First-principles data

* NiBe3Mg3O8 (No. 12): DFT-r2SCAN (remark: doubtful: the cell and its end members may not have kept one structure) energy of mixing from Mg6NiO8 and Be6NiO8 in the Fm-3m structure 110.6 meV/atom